First-principles data

the reaction PF* → F* + P* on Ni/Si-terminated NiSi(111) / r²SCAN+rVV10//rev-vdW-DF2 (remark: the same calculation in rev-vdW-DF2 missed its lab check) / activation barrier from the adsorbed reactant: 0.48 eV
reaction Ti(N(CH3)2)* → Ti(CH3NCH2)* + H* on N/Ti-terminated TiN(100) / RPBE//rev-vdW-DF2 (remark: the barrier may be too low, as DFT didn't follow the whole path; the top lies below the separated reactants or products) / activation barrier from the adsorbed reactant: 0.46 eV
HCO* → CH* + O* step on an Ir(111) surface pre-dosed with 5.8 CH per nm², 1.03 nm² cell / RPBE//rev-vdW-DF2 (remark: the barrier may be too high, as the path starts above the reactants' lowest state) / activation barrier from the adsorbed reactant: 1.95 eV / reverse activation barrier from the separately adsorbed products: 1.59 eV / energy of the transition state less that on the clean surface, both relative to the gas: 0.84 eV
HCOOH(ads) → CHOH(ads) + O(ads) on Mo(110) at a F precoverage of 7.1 nm⁻², 1.12 nm² cell / optB88-vdW//rev-vdW-DF2 (remark: the same calculation in rev-vdW-DF2 missed its lab check on clean surfaces' barriers; the layer rearranges into a higher form than its reference, and a lower one may exist; the barrier may be too high, as the path starts above the reactants' lowest state) / activation barrier from the adsorbed reactant: 0.42 eV / reverse activation barrier from the separately adsorbed products: 1.09 eV
reaction Ru(acac)2(CO)2* → Ru(acac)2(CO)* + CO* on Ru(0001) precovered with 7.5 H per nm², 1.59 nm² cell, acac: acetylacetonate / RPBE//rev-vdW-DF2 (remark: the reactant is unbound in this method, so this means little) / activation barrier from the adsorbed reactant: 0.28 eV
CH2OH* → HCHO* + H* on Rh(111) / rev-vdW-DF2 (remark: this method missed its lab check) / activation barrier from the adsorbed reactant: 0.72 eV
the reaction CHCOH* → COH* + CH* on Ni(111) / optB88-vdW//rev-vdW-DF2 (remark: the same calculation in rev-vdW-DF2 missed its lab check) / activation barrier from the adsorbed reactant: 0.96 eV / energy of the transition state relative to the gas-phase reactant: -2.17 eV
elementary step SiBrCl2* + * → SiBrCl* + Cl* on TaSi2(10-12) with Si termination / optB88-vdW//rev-vdW-DF2 (remark: the same calculation in rev-vdW-DF2 missed its lab check) / activation barrier from the adsorbed reactant: 0.13 eV
surface reaction BO(ads) → B(ads) + O(ads) on Al/Ir-terminated IrAl(110) / RPBE//rev-vdW-DF2 / activation barrier from the adsorbed reactant: 1.96 eV
dissociation of adsorbed WF6 into WF5* and F* on Si-terminated t-WSi2(112) (tetragonal) / RPBE//rev-vdW-DF2 (remark: the saddle is mainly another motion than the bond's breaking) / activation barrier from the adsorbed reactant: 0.29 eV / energy of the transition state relative to the gas-phase reactant: 0.02 eV
Al(CH3)F* → Al(CH3)* + F* on Al/Co-terminated CoAl(110) / rev-vdW-DF2 (remark: this method missed its lab check) / activation barrier from the adsorbed reactant: 0.60 eV
the reaction Ti(CH3)2Cp2* → Ti(CH2)(CH3)Cp2* + H* on Si-terminated TiSi(210) (axes b < c < a) / optB88-vdW//rev-vdW-DF2 (remark: the same calculation in rev-vdW-DF2 missed its lab check; the barrier may be too low, as DFT didn't follow the whole path) / activation barrier from the adsorbed reactant: 1.08 eV / energy of the transition state relative to the gas-phase reactant: -0.10 eV
reaction Mo((CH3)3CN)2* → Mo(CH3C(CH2)(CH3)N)((CH3)3CN)* + H* on Si-terminated Mo3Si(110) / optB88-vdW//rev-vdW-DF2 (remark: the same calculation in rev-vdW-DF2 missed its lab check) / activation barrier from the adsorbed reactant: 1.11 eV
elementary step CH3CHCH* + * → CH3CHC* + H* on Al3Ti(110) with Al termination / r²SCAN+rVV10//rev-vdW-DF2 (remark: the same calculation in rev-vdW-DF2 missed its lab check) / activation barrier from the adsorbed reactant: 0.46 eV
the reaction SiH3CH3* → CH3* + SiH3* on Si-terminated C54-TiSi2(111) / rev-vdW-DF2 (remark: this method missed its lab check) / activation barrier from the adsorbed reactant: 0.81 eV / energy of the transition state relative to the gas-phase reactant: 0.38 eV
elementary step HCHO* + * → CH2* + O* on NiSi2(111) with Si termination / RPBE//rev-vdW-DF2 / activation barrier from the adsorbed reactant: 1.04 eV / energy of the transition state relative to the gas-phase reactant: 0.14 eV